crystal	symmetry	case	functional	remark	electron drift velocity vd at E = 300 kV/cm [10⁷ cm/s]	average energy per electron in an electric field of 300 kV/cm [eV]	average electron velocity over the first 50 nm at 300 kV/cm [10⁷ cm/s]	Monte Carlo electron mobility along the field [cm² V⁻¹ s⁻¹]
Sn₂K₂O₃	I2₁3	bands: hse06, direction: fastest, kelvin: 300, field: 300, length: 50, deformation: 0.5	ensemble Monte Carlo (on r2SCAN's valleys corrected by HSE06, with an input set by hand)	with an input chosen by hand, with couplings borrowed from higher states	0.79	0.086	0.78	50
Sn₂CdSrO₆	R3̄	bands: hse06, direction: fastest, kelvin: 300, field: 300, length: 50	ensemble Monte Carlo (on r2SCAN's valleys corrected by HSE06)	-	1.99	0.195	1.87	170
PbGe5O12	P-31m	bands: hse06, direction: fastest, kelvin: 300, field: 300, length: 50, alpha: 0.46	ensemble Monte Carlo (on r2SCAN's valleys corrected by HSE06, with an input set by hand)	with an input chosen by hand	2.84	0.426	2.95	520